{"compound": "indium oxyhydroxide (InO(OH))", "space_group": "No. 31", "system": "gap: HSE06, wavelength: 589, thickness: 500", "method": "r2SCAN with independent particles and HSE06's gap, where absorption reaches 1 per μm", "photon energy at which the absorption coefficient reaches 1 μm⁻¹ [eV]": 3.68}
{"compound": "Hf2(CN2)N2", "space_group": "No. 164", "system": "gap: HSE06, wavelength: 589, thickness: 500", "method": "r2SCAN with independent particles and HSE06's gap, where absorption reaches 1 per μm", "remark": "by direct transitions alone, 0.68 eV above the indirect gap", "photon energy at which the absorption coefficient reaches 1 μm⁻¹ [eV]": 4.22}
{"compound": "spinel ZnIn2O4", "space_group": "Fd-3m", "system": "gap: HSE06, wavelength: 589, thickness: 500", "method": "r2SCAN with independent particles and HSE06's gap, where absorption reaches 1 per μm", "remark": "0.47 eV above the gap", "photon energy at which the absorption coefficient reaches 1 μm⁻¹ [eV]": 3.42}
{"compound": "ZrP2O7", "space_group": "Pnnm", "system": "gap: HSE06, wavelength: 589, thickness: 500", "method": "r2SCAN with independent particles and HSE06's gap, where absorption reaches 1 per μm", "remark": "0.45 eV above the gap", "photon energy at which the absorption coefficient reaches 1 μm⁻¹ [eV]": 6.56}